Calculated properties

compound & space group & system & experimental value & method & remark & result \\
\hline
monoclinic sodium octafluorotantalate & C2/c & +1% equibiaxial strain in (100) & - & GW (G0W0@PBE) & - & calculated E_g 9.0 eV \\
monoclinic BiCrCl6 & C2 & - & - & MGGAC & - & CBM effective mass 2.43 m_e \\
NpNi2Ge2 & I4/mmm & - & c = 9.556 Å (ThCr2Si2 type) & DFT (PBEsol) & - & a 3.973 Å; c-axis lattice parameter 9.821 Å; density 10.70 g/cc; average nearest-neighbor distance ⟨d_NN⟩ 2.478 Å \\
tetragonal Np2Te5 & P42/nmc & uniaxially strained by +1% along [110] & - & DFT (PBEsol) & doubtful: the k-mesh, or the interpolation on it, may be too coarse & total magnetic moment per atom 0.9 Bohr magnetons per atom \\